Calculated properties

bixbyite In2O3 (Ia-3), vanadium (V, which isn't a vacancy) on In's site, charge 0, spin 1, on the In site with 6 O at a mean 2.19 Å, about C2 symmetry
functional: DD-PBE0 on HSE06 geometries
spin population summed over all In atoms: 0.03 electrons
spin population summed over all O atoms: 0.08 electrons
spin population summed over all V atoms: 1.89 electrons

planar-constrained hexagonal h-AlN with 8.33% of the cations replaced by Mg and 8.33% by Si, clamped to the wurtzite phase's (0001) plane at -3% biaxial strain, one quasi-random Al40Mg4Si4N48 cell
functional: HSE06 on r2SCAN+rVV10 geometries
remark: this method missed its lab check
theoretical bandgap energy (counting any defect levels): 4.69 eV

rhombohedral AlLaO3 (R-3c), C_La center
functional: DD-RSH-CAM
r_min(C–O), charge state q = -3: 1.60 Å
displacement of C from the lattice site in charge state -3: 1.30 Å

HfZrO4 (Pc), Ag on Hf's site, polar orthorhombic phase, Hf and Zr in alternate (001) planes, charge -2, spin 1/2, about C1 symmetry, nucleus: O with 1 Hf at 2.12 Å, 2 Zr at 2.14 to 2.21 Å and 1 Ag at 2.28 Å, 2.28 Å from the atom with the most spin
functional: PBEsol on HSE06 geometries
isotropic hyperfine interaction with the oxygen-17 nucleus: -33.0 MHz
axial component of the ¹⁷O hyperfine tensor, (A∥ − A_iso)/2: -16.4 MHz
¹⁷O C_Q: -1.17 MHz
atomic spin population (Voronoi partitioning): 0.104 electrons

first intermediate of Si–Ge bond scission in SiF3-Ge(SiH3)3 (SiGe cluster model) by aqueous OH⁻, 3 further explicit waters, etchant at 1 mol/L, associative path; at this point: adduct
functional: B3LYP-D4/C-PCM
d(Si–Ge) for the bond to the leaving group: 2.402 Å
Si-O bond length (entering group): 1.670 Å
∠(new bond, bond to LG): 123 °

a-GaZnO (Ga:Zn = 2:1), Zn atom (bonded to 4 O; 2.44 Å from the defect) at interstitial H (charge -1; as a hydroxyl; nearest metals Ga at 2.4 Å, Zn at 2.4 Å, Zn at 2.5 Å, Ga at 3.0 Å and Ga at 3.4 Å)
functional: DFT (r2SCAN)
remark: such values missed their lab check; a learned potential made the glass; metals trap two of the electrons; includes a lasting rearrangement of the glass
C_Q (e²qQ/h) of ⁶⁷Zn: -18.7 MHz
electric field gradient asymmetry parameter: 0.40

ferroelectric orthorhombic HfO2, Mg_Hf–Sc_Hf center, in its lowest form at each charge
functional: DFT (r2SCAN)
remark: the pair may not be bound; not checked against measurements
lowest principal elastic dipole moment at charge -3 and E_F = E_v (positive sign: defect expands the lattice): 0.4 eV
middle of the three eigenvalues of the elastic dipole P, charge state q = -3, Fermi level pinned at the VBM, P > 0 for expansion: 8.4 eV
maximum eigenvalue of the elastic dipole tensor P_ij for q = -3 and E_F = E_VBM (positive = expansive): 10.1 eV

amorphous In-Ga-Zn oxide (In:Ga:Zn = 4:2:3), mean spectrum of 8 random O atoms, defect-free, quenched sample 6, 1 eV broadening, energy scale calibrated to ZnO's measured peak
functional: r2SCAN with half a core hole
remark: not checked against measurements; a learned potential made the glass
oxygen K-edge photoabsorption cross section at peak 1 of 2: 1.04 Mb
oxygen K-edge photoabsorption cross section at peak 2 of 2: 0.87 Mb